Computed values

| Formula | Symmetry | Theory | Formation energy from the elements [eV per atom] |
|---|---|---|---|
| CoSc2LiC4 | Immm | DFT-r2SCAN | -0.27 |